DFT results

Task: estimate the DFT (PBEsol) result for Ba2Zr2Al7As (space group P-3m1).
Answer: elastic shear modulus 27 GPa and modulus of elasticity 65 GPa

Q: What does r2SCAN meta-GGA give for WB (space group #62)?
A: The elastic shear modulus is 155 GPa and the modulus of elasticity is 406 GPa.
In the lab, WB (β, orthorhombic Bf CrB-type, Cmcm) shows a Young's modulus of 608 GPa.

Q: What does r2SCAN meta-GGA give for kuramite Cu3SnS4?
A: The elastic shear modulus is 29 GPa and the modulus of elasticity is 78 GPa.

Q: What does r2SCAN+rVV10 give for MoTeSe (space group #58)?
A: The elastic shear modulus is 30 GPa and the modulus of elasticity is 74 GPa.